Simulation summary

Q: What does r2SCAN+rVV10 give for Gd2BiO2(101) [I4/mmm] on Ga2O3(01-12) [R-3c] (remark: this method failed a lab check: work of separation)?
A: The interface separation energy is 1.80 J/m².

Q: What does r2SCAN+rVV10 give for GaN(110) [F-43m] on Bi4Ge3O12(110) [I-43d]?
A: The interface separation energy is 1.55 J/m², the shortest nearest-neighbour distance across the interface is 1.86 Å and the interface dipole potential is 0.747 eV.

Task: estimate the r2SCAN result for Ba3Sb2O8 in R-3m, No. 166.
Answer: crystal density 5.70 g cm⁻³, energy above the convex hull of competing phases 60 meV atom⁻¹ and energy of cohesion 4.94 eV/atom

Q: What does r2SCAN+rVV10 with HSE06 band edges give for a MgSb2O6(100) [P4_2/mnm]/BaSnO3(100) [Pm-3m] heterostructure?
A: The VBO (MgSb2O6 relative to BaSnO3) is -0.540 eV and the CBO (MgSb2O6 relative to BaSnO3) is 0.148 eV.

Task: estimate the r2SCAN+rVV10 with HSE06 band edges result for a ZnAl2Te4(100) [I-4]/BaSnO3(110) [Pm-3m] heterostructure, coincidence cell 3.
Answer: VBO (ZnAl2Te4 relative to BaSnO3) 1.52 eV and CBO (ZnAl2Te4 relative to BaSnO3) 1.13 eV

Q: What does r2SCAN+rVV10 give for HfTe2(0001) [P-3m1] on SrCN2(01-12) [R-3m]?
A: The shortest nearest-neighbour distance across the interface is 3.26 Å and the interface dipole potential is 0.340 eV.

Task: estimate the r2SCAN+rVV10 with HSE06 band edges result for a MgF2(100) [P4_2/mnm]/GeTe(100) [Fm-3m] heterostructure.
Answer: VBO (MgF2 relative to GeTe) -6.97 eV and CBO (MgF2 relative to GeTe) 2.38 eV

Task: estimate the r2SCAN+rVV10 with HSE06 band edges result for a SnO(001) [P4/nmm]/CsF(100) [Fm-3m] heterostructure.
Answer: VBO (SnO relative to CsF) 2.63 eV and CBO (SnO relative to CsF) -4.47 eV

Q: What does r2SCAN+rVV10 give for SrNb4O6(001) [P4/mmm] on As2Se3(010) [P2_1/c]?
A: The shortest nearest-neighbour distance across the interface is 2.97 Å and the interface dipole potential is -2.71 eV.

Q: What does r2SCAN+rVV10 give for TiN(100) [Fm-3m] on AgIn5Se8(001) [P-42m] (remark: this method failed a lab check: work of separation)?
A: The interface separation energy is 0.751 J/m².

Q: What does r2SCAN+rVV10 give for Fm-3m ZrO2(111) on Fm-3m SrO(100)?
A: The interface separation energy is 0.441 J/m², the shortest nearest-neighbour distance across the interface is 2.81 Å and the interface dipole potential is 0.403 eV.

Q: What does r2SCAN+rVV10 with HSE06 band edges give for GeAsSe(001) [Pnna] contacted by Ti5Al2C3(0001) [R-3m] (remark: this method failed a lab check: a barrier's change between two metals on one substrate)?
A: The barrier height Φ_Bn is 1.20 eV and the barrier height Φ_Bp is 1.07 eV.

Q: What does r2SCAN+rVV10 with HSE06 band edges give for Fm-3m Al(100) on Pnnm RuAs2(101) (remark: this method failed a lab check: a barrier's change between two metals on one substrate)?
A: The barrier height Φ_Bn is 0.250 eV and the barrier height Φ_Bp is 0.748 eV.

Q: What does r2SCAN+rVV10 give for TiN(100) [Fm-3m] on ZnAl2Se4(100) [I-4]?
A: The shortest nearest-neighbour distance across the interface is 2.87 Å and the interface dipole potential is -1.29 eV.

Q: What does r2SCAN+rVV10 with HSE06 band edges give for a Ga2Te5(100) [I4/m]/CeO2(111) [Fm-3m] heterostructure?
A: The VBO (Ga2Te5 relative to CeO2) is 1.09 eV and the CBO (Ga2Te5 relative to CeO2) is -0.892 eV.

Task: estimate the r2SCAN+rVV10 result for TiN(100) [Fm-3m] on BaS(100) [Fm-3m] (remark: this method failed a lab check: work of separation).
Answer: interface separation energy 0.582 J/m²

Q: What does r2SCAN+rVV10 give for LiNbO2(0001) [P6_3/mmc] on ZrSe2(0001) [P-3m1]?
A: The interface separation energy is 0.851 J/m², the shortest nearest-neighbour distance across the interface is 2.46 Å and the interface dipole potential is -3.81 eV.

Task: estimate the r2SCAN+rVV10 result for MoTe2(001) [P2_1/m] on Ru(0001) [P6_3/mmc].
Answer: interface separation energy 1.81 J/m², shortest nearest-neighbour distance across the interface 2.63 Å and ΔΦ (MoTe2 relative to Ru) -0.317 eV

Task: estimate the r2SCAN+rVV10 result for Zn3P2(001) [P4_2/nmc] on Si(100) [Fd-3m].
Answer: interface separation energy 1.83 J/m², shortest nearest-neighbour distance across the interface 2.27 Å and interface dipole potential -0.438 eV

Task: estimate the r2SCAN+rVV10 with HSE06 band edges result for a RbTmO2(10-14) [R-3m]/Ba3W2O9(01-12) [R-3c] heterostructure (remark: 4f levels left out).
Answer: VBO (RbTmO2 relative to Ba3W2O9) 1.71 eV and CBO (RbTmO2 relative to Ba3W2O9) 1.90 eV

Task: estimate the r2SCAN result for Er2MgGa2 in P4/mbm, No. 127 (remark: 4f moments left out).
Answer: magnetic moment 0.0 μ_B/atom

Q: What does r2SCAN+rVV10 give for Fm-3m Pt(111) on F-43m BeSe(110), fit 2?
A: The shortest nearest-neighbour distance across the interface is 2.22 Å and the interface dipole potential is 1.02 eV.

Task: estimate the r2SCAN+rVV10 with HSE06 band edges result for YInO3(11-20) [P6_3cm] contacted by Cd(10-10) [P6_3/mmc] (remark: this method failed a lab check: a barrier's change between two metals on one substrate).
Answer: barrier height Φ_Bn 0.270 eV and barrier height Φ_Bp 3.30 eV

Task: estimate the r2SCAN result for Ba on amorphous HfO2 (remark: a learned potential made the glass).
Answer: vacuum work function of the electrode cleaved from the insulator 2.31 eV